{"compound": "rhombohedral CsLaCl4", "space_group": "R-3m, no. 166", "method": "SevenNet-l3i5 (machine-learned potential)", "remark": "without LO-TO splitting", "ω_max(Γ) [cm^-1]": 221}